Computed values

clean GaAs(111)B-(2×2) surface, reaction AsH3(g) → AsH2* + H* (dissociative adsorption) at two atoms of one trimer (bare As and bare As), 1.66 nm² surface cell; r2SCAN+rVV10; new As-As bond length in the product: 2.46 Å; H-As bond length of the newly formed bond in the product: 1.53 Å